## CaFeO3 (Pnma)
DFT-r2SCAN results
enthalpy of formation: -2.3 eV/atom

## Cu4AlSi (C2/m, no. 12)
phonons alone in r²SCAN, at 300 K results
r2SCAN electron mean free path at 300 K, including any spin-orbit correction: 13.2 nm
phonon contribution to the electrical resistivity at 300 K at the r2SCAN level, with any spin-orbit coupling (SOC) correction included: 7.81 μΩ-cm

## HfZrAl5Si (Imm2, no. 44)
DFT-r2SCAN results
incompressibility: 113 GPa

## NiPd3O6 (Pbam)
r²SCAN+U results
incompressibility: 204 GPa

## Sn2PSe (R-3m)
DFT-r2SCAN results
width of the transparency window above the lowest plasmon: 0.08 eV
width of the hyperbolic energy window: 0.00 eV
CIE 1976 a,b chroma: 5
lightness in CIE L*a*b* colour space: 86
a* (CIE 1976 L*a*b*): -5
b*: 1

## MgMnPd (P4/nmm, no. 129)
DFT-r2SCAN results
decomposition energy ΔEd (compound minus competing phases): 30 meV atom⁻¹

## Y3RuSe2 (Immm, no. 71)
DFT-r2SCAN results
volumetric mass density: 6.04 g cm⁻³
decomposition energy ΔEd (compound minus competing phases): 92 meV atom⁻¹
cohesive energy Ec: 5.35 eV/atom
DOS at the Fermi level: 0.56 per eV per atom

## YRe4Si2 (Cmmm, no. 65), spin-orbit: if heavy
Eliashberg theory (on r²SCAN's linear response, with PBEsol's spin-orbit correction) results
isotropic Eliashberg Tc (r2SCAN, SOC-corrected where applicable): 5.5 K
anisotropic Migdal–Eliashberg critical temperature Tc (r²SCAN, SOC-corrected where applicable): 6.0 K
electron-phonon mass enhancement parameter λ: 0.75
logarithmic average phonon frequency ω_log in r2SCAN, including any spin-orbit correction: 16.2 meV
Sommerfeld coefficient γ (r2SCAN, SOC-corrected where applicable): 20.67 mJ/(mol K²)
r2SCAN London penetration depth λL in the clean limit, including any SOC correction: 73 nm